CdI2-type HfS$_{2}$, point defect Ru$_{i}$, in the growth that favours it most, with chemical potentials relative to the elements of 0 eV for Ru / r²SCAN+rVV10 with HSE06 band edges (remark: a lower state may be missing; not checked against measurements) / formation energy with Fermi level at valence band top (charge +2): -1.63 eV / formation energy with Fermi level at valence band top (charge +1): -0.15 eV / formation energy with Fermi level at valence band top (charge 0): 1.41 eV / formation energy with Fermi level at valence band top (charge -1): 2.98 eV / formation energy with Fermi level at valence band top (charge -2): 4.69 eV / formation energy with Fermi level in mid gap: 0.23 eV
amorphous In-Ga-Zn oxide (In:Ga:Zn = 10:1:1), O atom (bonded to 3 In; 3.55 Å from the defect) at an O vacancy holding two H (charge +2; as one H on metal and a hydroxyl; the missing O was bonded to 3 In and 1 Ga; nearest metals Ga at 1.8 Å, In at 2.2 Å, In at 2.5 Å, In at 2.8 Å and In at 3.6 Å) / LAK on r²SCAN geometries (remark: such values missed their lab check; a learned potential made the glass; includes a lasting rearrangement of the glass) / quadrupole coupling C_Q of ¹⁷O: 3.39 MHz
a-InGaZnO (In:Ga:Zn = 3:1:1), O atom (bonded to 1 In and 2 Ga; 3.13 Å from the defect) at an O vacancy holding two H (charge +2; as one H on metal and a hydroxyl; the missing O was bonded to 1 In and 2 Ga; nearest metals Ga at 1.9 Å, Ga at 2.2 Å, In at 2.8 Å, In at 3.4 Å and In at 3.5 Å) / LAK on r²SCAN geometries (remark: such values missed their lab check; a learned potential made the glass) / quadrupole coupling C_Q of ¹⁷O: 5.28 MHz
α-cristobalite SiO$_{2}$(101) surface with 4.9 single silanol groups per nm², Ga atom (bonded to 3 C, and to O of the surface) of intact adsorbed Ga(iPr)3, coverage 0.61 per nm² / HSE06 ΔSCF on r²SCAN+rVV10 geometries (remark: its lab check passed, but had no case like this; its calibration, in a metal, may not carry over) / core-level Ga 2p3/2 binding energy (from the vacuum level of the adsorbate-free surface, calibrated to one measured line): 1121.39 eV
a-HfO$_{2}$ with OH coverage of 6.7 nm⁻², surface Hf atom (bonded to 7 O; 3.1 Å below the adsorbate-free surface's top heavy atom) beside intact adsorbed TiF4, coverage 0.84 per nm² / PBEsol ΔSCF on r²SCAN+rVV10 geometries (remark: its lab check passed, but had no case like this; one small patch, and a learned potential made the glass; partly dissociated, with a bond stretched by over 18%; its calibration, in a metal, may not carry over; a bond of the surface opens; less sure for a transition metal in a compound) / core-level Hf 4f7/2 binding energy (from the vacuum level of the adsorbate-free surface, calibrated to one measured line): 20.69 eV
substitution step from [WO$_{2}$(C$_{3}$H$_{2}$O$_{4}$)(OH)(H$_{2}$O)]⁻ to [WO$_{2}$(C$_{3}$H$_{3}$O$_{4}$)$_{2}$(OH)]⁻ in water (C$_{3}$H$_{4}$O$_{4}$ consumed, H$_{2}$O released), ligand, in any protonation state: malonate / PBE0-D3(BJ)/SMD//B3LYP-D4 with 12 explicit outer waters (remark: not checked against measurements, and ωB97M-V/SMD's mean absolute error on binding constants is 2.5 log units) / log10 of the equilibrium constant at 25 °C: -4.0
the reaction SiHCl3* → SiHCl2* + Cl* on Si-terminated tetragonal MoSi2(112) precovered with 5.6 I per nm², 1.24 nm² cell / RPBE//rev-vdW-DF2 (remark: not checked against measurements; the surface itself rearranges; the layer rearranges into a higher form than its reference, and a lower one may exist; the search may have missed a lower arrangement of the layer) / reaction energy (each species adsorbed separately): 2.06 eV
bare GaN(10-10), O atom (bonded to C, and to Ga of the surface) of intact adsorbed acetylacetone (enol), coverage 1.01 per nm² / HSE06 ΔSCF on r²SCAN+rVV10 geometries (remark: not checked against measurements; at best metastable, as a reacted form is lower) / core-level O 1s binding-energy shift (relative to O bonded to C in gaseous Hacac): -0.50 eV
gaseous NiS, name: nickel monosulfide / binary-encounter-Bethe (BEB) theory on Hartree-Fock orbitals with an ωB97M-V threshold (remark: not checked against measurements) / total electron-impact ionization cross section at 70 eV: 7.25 Å² / total electron-impact ionization cross section at 100 eV: 7.08 Å² / total electron-impact ionization cross section at 200 eV: 5.90 Å² / total electron-impact ionization cross section at 500 eV: 3.77 Å² / total electron-impact ionization cross section at 1000 eV: 2.40 Å²
adsorbate-free β-Si$_{3}$N$_{4}$(10-10), surface N atom (bonded to 4 Si; 1.9 Å below the adsorbate-free surface's top heavy atom) beside intact adsorbed Hf(NMe2)4, coverage 0.76 per nm² / PBEsol ΔSCF on r²SCAN+rVV10 geometries (remark: its lab check passed, but had no case like this; at best metastable, as a reacted form is lower; a bond of the surface opens) / core-level N 1s binding energy (from the vacuum level of the adsorbate-free surface, calibrated to one measured line): 404.21 eV / core-level N 1s binding-energy shift (relative to the substrate's own line): 0.55 eV
MgO (magnesium oxide) in Fm-3m, no. 225, N$_{O}$–V$_{Mg}$, charge +1, spin 1, about Cs symmetry, nucleus: Mg with 6 O at 2.03 to 2.26 Å, 2.81 Å from the atom with the most spin, mean of 2 alike / DD-PBE0 on HSE06 geometries (remark: the isotropic part lacks core polarization) / isotropic ²⁵Mg hyperfine coupling a: -1.03 MHz / axial ²⁵Mg hyperfine coupling b (A∥ = a + 2b): -0.27 MHz
silicon adatom on molybdenum (211) / transition-state theory on RPBE with r²SCAN+rVV10's prefactor (remark: the same calculation in r2SCAN+rVV10 missed its lab check on barriers) / rate per path of hopping in the easiest direction (25 °C): 4000 s⁻¹ / rate per path of hopping in the easiest direction (100 °C): 270000 s⁻¹ / rate per path of hopping in the easiest direction (250 °C): 3.2e+07 s⁻¹ / rate per path of hopping in the easiest direction (400 °C): 4.5e+08 s⁻¹
Ru(acac)2(CO)$_{2}$* → Ru(acac)2(CO)* + CO* on Si-modified Ru(10-15) (Si coverage 5.9 nm⁻²), 1.69 nm² cell, acac: acetylacetonate / RPBE//rev-vdW-DF2 (remark: the reactant is unbound in this method, so this means little) / activation barrier from the adsorbed reactant: 0.00 eV
gaseous PhNO2, name: nitrobenzene / binary-encounter-Bethe (BEB) theory on G0W0 levels//ωB97X-D3(BJ) (remark: not checked against measurements) / total electron-impact ionization cross section at 100 eV: 17.3 Å² / total electron-impact ionization cross section at 200 eV: 14.2 Å² / total electron-impact ionization cross section at 500 eV: 8.53 Å² / total electron-impact ionization cross section at 1000 eV: 5.23 Å²
wurtzite-type AlN with magnesium substituted on 6.25% and tungsten on 2.08% of the cation sites, stress-free, one quasi-random Al44Mg3WN48 cell, uniform polarization reversal through the layered hexagonal structure / r²SCAN+rVV10 (remark: not checked against measurements) / switching barrier: 178.6 meV per formula unit / energy of the reversed state relative to the start, with the dopants left in place: -5.2 meV per formula unit / spontaneous polarization (half the charge switched along c): 131.8 μC/cm²
alpha-Al2O3 in R-3c, Ca on Al's site next to Zr on Al's site, charge +1, spin 1/2, about C1 symmetry, nucleus: O with 4 Al at 1.86 to 1.98 Å, 2.61 Å from the atom with the most spin / hybrid DFT (HSE06) / net p spin on the atom (in its PAW sphere): 0.020 electrons
Pt in Fm-3m, no. 225, substitutional Ga on the Pt site at the 1/2⟨110⟩ 60° dislocation, Burgers vector 1/2⟨110⟩, line along ⟨110⟩, glide plane (111), one defect per 8.3 Å of line / DFT (PBEsol) / distance from Ga to its nearest atom (at the core): 2.54 Å / Löwdin charge of Ga (at the core): -0.66 e / distance of its best site from the core's centre: 2.2 Å / excess Voronoi volume of its best site in the clean core: 7.7 %
Si$_{2}$H$_{6}$* → SiH$_{3}$SiH$_{2}$* + H* over Ni/Si-terminated NiSi(111) carrying 1.9 dmap/nm², 1.54 nm² cell, dmap: 1-dimethylamino-2-propoxide / harmonic transition-state theory on rev-vdW-DF2 (remark: this method missed its lab check on clean surfaces' barriers; the layer has a lower arrangement that the search missed; the surface itself rearranges) / log10 of the reaction probability per collision from the gas (300 °C, if the layer doesn't block it): -0.7
SiH$_{3}$SiHSiH$_{3}$ on Si-terminated tetragonal WSi$_{2}$(112) in the presence of preadsorbed chlorine (8.0 × 10¹⁴ atoms/cm²), 1.24 nm² cell / rev-vdW-DF2 (remark: the surface itself rearranges; the layer rearranges into a higher form than its reference, and a lower one may exist; the layer has a lower arrangement that the search missed; may include a further rebuilding of the surface) / shortest bond from adsorbate Si to surface Si: 2.41 Å / longest Si-H bond length within the adsorbate: 1.50 Å / Si-Si bond length within the adsorbate: 2.36 Å
interstitial O in amorphous In-Ga oxide (In:Ga = 1:1), mean over sites / HISS + transition-state theory with r²SCAN prefactors (remark: a learned potential made the glass; not checked against measurements; it may sooner change its charge at some sites; a lower hop is often missed) / log10 of the lowest-barrier hop's rate per second (charge -2, the spare oxide ion moves on, at 100 °C): 0.2 / log10 of the lowest-barrier hop's rate per second (charge -2, the spare oxide ion moves on, at 250 °C): 4.0 / log10 of the lowest-barrier hop's rate per second (charge -2, the spare oxide ion moves on, at 400 °C): 6.1
IrSi (iridium silicide) in Pnma, no. 62, point defect Mg$_{Si}$ / optB86b-vdW on r²SCAN geometries (remark: not checked against measurements) / solution energy (against bulk Mg and bulk Si): 1.44 eV
surface reaction SiH$_{3}$N(CH$_{3}$)$_{2}$_ad → SiH$_{2}$N(CH$_{3}$)$_{2}$_ad + H_ad on Si-terminated Mo$_{3}$Si(110) in the presence of 16.3 coadsorbed O per nm², 1.35 nm² cell / harmonic transition-state theory on r²SCAN+rVV10//rev-vdW-DF2 (remark: the same calculation in rev-vdW-DF2 missed its lab check on clean surfaces' barriers; the surface itself rearranges; counts from the reactant's rearranged layer; the top may be too high, as its layer is in a higher form than the reactant's; the search may have missed a lower arrangement of the layer; may include a further rebuilding of the surface; any barrier to entering the layer is left out; may be too fast, as any rise to the separated fragments isn't counted) / log10 of the reaction probability per collision from the gas (300 °C, if the layer doesn't block it): 0.0
NbAs (niobium arsenide) in I4$_{1}$md, no. 109, freestanding (100) thin film (t = 1.73 nm), 10 atomic layers, 300 K, current along [010] / PBEsol + non-self-consistent spin-orbit coupling on rescaled r²SCAN geometries (remark: not checked against measurements; functionals differ widely on its moments; very sensitive to the Fermi level) / ballistic conductance per width: 3.97 G₀/nm / ballistic conductance per cross-sectional area: 0.179 ×10¹⁵ S/m² / ratio to the bulk's ballistic conductance per area: 3.85 / ratio to the bulk's conductivity (at the same constant relaxation time): 1.53
ordered Hf$_{0.5}$Zr$_{0.5}$O$_{2}$ in Pc, no. 7, Ga$_{Hf}$–Ga$_{Hf}$, polar orthorhombic phase, Hf and Zr in alternate (001) planes, charge -1, spin 1/2, about C1 symmetry, nucleus: Hf with 7 O at 2.04 to 2.31 Å, 3.6 Å from the atom with the most spin / hybrid DFT (HSE06) (remark: this charge is never the stable one) / net spin on the atom (in its Voronoi cell): 0.000 electrons